Simulation summary

self-standing TiO2(100) film of 6 cationic layers derived from the bulk brookite structure, 3 adsorbed H2O per face per 28 Å² surface unit cell, indices based on a 9.2 × 5.4 × 5.1 Å unit cell by one-shot HSE06 on r²SCAN+rVV10 orbitals and geometries (remark: not checked against measurements; some molecules are loosely bound and turn easily; sensitive to the arrangement of H; one-shot gaps come out too wide in this compound; the k-mesh can miss a band edge) → mean electron affinity χ of the two faces, referenced to the bulk conduction band minimum 3.30 eV
a free-standing (100) film of 6 cation layers cut from polar orthorhombic (Pca21) ZrO2, polar axis c, with 3 H2O taken up on each face per 26 Å² cell by r²SCAN+rVV10 (remark: not checked against measurements; some molecules are loosely bound and turn easily; sensitive to the arrangement of H; the k-mesh can miss a band edge) → bulk-based electron affinity of the surface with the higher vacuum level 2.19 eV, electron affinity (EA) based on the bulk conduction band edge, on the side where the vacuum level is lower 2.14 eV
a free-standing (011) film of 8 cation layers cut from polar orthorhombic (Pca21) HfO2, polar axis c, at +1.5% biaxial strain, with 1 × (OH⁻ added on the positive face and H⁺ added on the negative face) per 38 Å² cell by one-shot HSE06 on r²SCAN+rVV10 orbitals and geometries (remark: not checked against measurements; sensitive to the arrangement of H; the k-mesh can miss a band edge) → bulk-referenced electron affinity (positive polarization face) 2.11 eV, EA (bulk band edge, negative polar face) 0.54 eV
free-standing (111) slab of polar orthorhombic (Pca21) Hf0.5Zr0.5O2 with 4 cation layers, adsorbate-free, polar along c, Hf and Zr ordered in alternate layers by HSE06 on r²SCAN+rVV10 geometries (remark: not checked against measurements; the k-mesh can miss a band edge) → bulk-referenced electron affinity (positive polarization face) 1.52 eV, EA (bulk band edge, negative polar face) 3.14 eV